DFT results

## a-SiO2 (F coverage: 4.1 nm⁻²), reaction MoOCl4 → MoOCl3* + Cl* (opening one of the surface's Si-O bonds), in-plane cell area 1.45 nm²
ωB97M-V//r2SCAN+rVV10 results
remark: not checked against measurements; one patch of a glass that a learned potential made; the slab has a lower form
energy change of reaction from isolated reactants to adsorbed products: -0.56 eV

## bare W(110), tetrakis(dimethylamido)hafnium adsorbed on a full inhibitor layer of phenylphosphonic acid (bound by PhPO3H2 → PC6H6O3* + ½ H2; 2.0 per nm²), 1.48 nm² cell
r2SCAN+rVV10 results
minimum molecule–inhibitor H–H distance: 1.88 Å
height of the precursor's Hf relative to the undisturbed layer's topmost non-H atom: 2.1 Å
Q_Bader(adsorbate): 0.03 e

## clean Ru(0001) surface, bis(ethylcyclopentadienyl)ruthenium adsorbed on a full inhibitor layer of 1-hexene (bound by BuCHCH2 → C6H11* + ½ H2; 4.4 per nm²), in-plane cell area 1.57 nm²
transition-state theory on rev-vdW-DF2//r2SCAN+rVV10 results
remark: not checked against measurements; with estimated vibrations
log10 of the molecular desorption rate constant in s⁻¹ at 150 °C: 12.6

## bare amorphous HfO2, reaction MoF6 → MoF5* + F*, 1.19 nm² cell, gas at 10 Pa
transition-state theory on HSE06-D3(BJ)//r2SCAN+rVV10 results
remark: r2SCAN+rVV10 missed its lab check on sticking probabilities; a higher saddle may lie on the way; a lower, reacted state exists; an upper limit; no saddle was found; one patch of a glass that a learned potential made
log10 of the reactive uptake coefficient at 250 °C: 0.0